crystal  space group  system  functional  remark  isotropic ¹³C hyperfine coupling a [MHz]  axial ¹³C hyperfine coupling b (A∥ = a + 2b) [MHz]
C  Fd-3m  O on C's site next to S on C's site, charge +1, spin 1/2, about Cs symmetry, nucleus: C with 4 C at 1.48 to 1.55 Å, 1.48 Å from the atom with the most spin, mean of 2 alike  r²SCAN on HSE06 geometries  in a test radical the isotropic part was over 25% off the all-electron value  -28.9  1.28
3C-SiC  F-43m  manganese atom occupying a silicon lattice site, 3C polytype, charge +1, spin 1, about Td symmetry, nucleus: C with 4 Si at 1.88 to 1.89 Å, 4.75 Å from the atom with the most spin, mean of 12 alike  r²SCAN on HSE06 geometries  may be spin-contaminated; in a test radical the isotropic part was over 25% off the all-electron value  -0.20  -0.26